Computed values

r2SCAN+U+rVV10 gives NaMn2O3(OH) (P-1, triclinic) an enthalpy of formation of -1.81 eV atom⁻¹.